{"formula": "La-doped monoclinic HfO2 (P21/c) with La on 6.25% of cation sites and charge-compensating vacancies on 1.56% of O sites", "case": "clamped to the polar phase's (001) plane at +3% biaxial strain, in its own lowest orientation, one quasi-random Hf30La2O63 cell", "xc": "r²SCAN+rVV10", "mean La charge state from Bader partitioning, positive for electron loss [e]": 2.14, "mean Hf charge state from Bader partitioning, positive for electron loss [e]": 2.72, "mean O charge state from Bader partitioning, positive for electron loss [e]": -1.36}
{"formula": "tetragonal (P42/nmc) ZrO2 with La on 6.25% of the cation sites and compensating vacancies on 1.56% of the O sites, with the dopants filling adjacent cation planes in turn, normal to the polar phase's b axis", "case": "stress-free, Zr30La2O63 cell", "xc": "r²SCAN+rVV10", "mean La charge state from Bader partitioning, positive for electron loss [e]": 2.15, "mean Zr charge state from Bader partitioning, positive for electron loss [e]": 2.69, "mean O charge state from Bader partitioning, positive for electron loss [e]": -1.35}
{"formula": "Hf0.5Zr0.5O2:La (Pca2₁, 6.25% cation-site substitution, 1.56% of O sites vacant for charge balance)", "case": "(111) film at 0% biaxial strain, one quasi-random Hf15Zr15La2O63 cell", "xc": "r²SCAN+rVV10", "mean La charge state from Bader partitioning, positive for electron loss [e]": 2.14, "mean Hf charge state from Bader partitioning, positive for electron loss [e]": 2.73, "mean Zr charge state from Bader partitioning, positive for electron loss [e]": 2.68, "mean O charge state from Bader partitioning, positive for electron loss [e]": -1.36}